Calculated properties

Q: What does r²SCAN give for LaMnCo<sub>2</sub> in Pmmn?
A: The Co–Co nearest-neighbor distance is 2.42 Å, the shortest Mn–Co distance is 2.45 Å and the shortest La–Co distance is 2.81 Å.

Task: estimate the r2SCAN+rVV10 result for Cs<sub>2</sub>LiAsBr<sub>6</sub> in Fm-3m.
Answer: E<sub>hull</sub> 24 meV/atom, cohesive energy per atom 2.91 eV atom⁻¹ and mass density 4.42 g/cm^3

Q: What does r2SCAN+rVV10 give for LaCeO<sub>2</sub>Br<sub>2</sub> in P4mm?
A: The E<sub>hull</sub> is 1 meV/atom, the cohesive energy per atom is 6.15 eV atom⁻¹ and the mass density is 6.22 g/cm^3.

Q: What does r2SCAN+rVV10 give for BaSrSb<sub>4</sub> in Pm (remark: metallic, and in good metals electrons carry most of the heat)?
A: The K/G is 2.04, the speed of longitudinal sound waves is 3.17 km/s, the v<sub>t</sub> is 1.73 km/s, the mean sound velocity v<sub>m</sub> is 1.93 km/s, the Debye temp. is 178 K and the κ<sub>min</sub> is 0.35 W/m·K.